Computed values

formula  space group  theory  result
MgAu6In  No. 38  DFT-r2SCAN  average QTAIM charge of Mg 1.65 e; average QTAIM charge of Au -0.44 e; average QTAIM charge of In 0.98 e
FePd2Pt  P4/mmm  DFT-r2SCAN  450 nm reflectance 67 %; 550 nm reflectance 68 %; 633 nm reflectance 68 %; 650 nm reflectance 67 %